First-principles data

Calculations on neutral interstitial O in LiOH [P4/nmm, No. 129] (48-atom supercell, referenced to the pure elements) with DFT (PBEsol) (remark: doubtful: it includes the strain energy of another functional's geometry) yield a defect formation energy of 1.03 eV. With r2SCAN meta-GGA, we obtain for Pb3S2Se [Immm, No. 71] an energy of formation of -0.68 eV/atom. With r2SCAN+SOC, we obtain for a neutral C vacancy (next to 4 Al and 2 Hf) in HfAlC2 [P4/mmm, No. 123] (32 atoms per supercell) a density of states within about 0.4 eV of the Fermi level of 0.346 states/eV per atom. Calculations on a (001)-oriented surface of NdY3S6 [P2_1/m, No. 11] (10.6 Å slab) with DFT (PBEsol) yield a mean distance to the nearest neighbour of 2.646 Å, a distance between the film's outermost nuclei of 9.709 Å and a shortest distance between two atoms of 2.518 Å.